underdense amorphous InGaZnO4 of density 5.53 g/cm³, In atom (neighbours O at 2.12, 2.14, 2.15 and 2.37 Å; nearest metal Zn at 3.15 Å; 3.22 Å from the defect) with the most spin in its sphere at an O vacancy holding one H (charge 0; as H on metal; the missing O was bonded to 1 In, 1 Ga and 1 Zn; nearest metals Zn at 1.8 Å, In at 2.4 Å, Ga at 2.8 Å, In at 3.2 Å and Zn at 3.4 Å); HSE06 on r²SCAN geometries (remark: not checked against measurements; a learned potential made the glass; it may ionize in a larger cell; this method's Ga and In couplings were 30 to 70% too small in two measured radicals; the isotropic part lacks core polarization; this form is never the stable one in HSE06); a_iso(¹¹⁵In) 6107 MHz; principal hyperfine parameter Aii of ¹¹⁵In (smallest in magnitude) 6020 MHz; principal hyperfine parameter Aii of ¹¹⁵In (second largest in magnitude) 6022 MHz; largest-magnitude eigenvalue of the In-115 hyperfine matrix 6277 MHz